PBE gives TiNb2Sn (space group P42/mmc) a volume of 19 Å³/atom.
HSEsol predicts that orthorhombic K2PdSe2 (space group Immm, orthorhombic) has a net moment of 0.0 μB/atom.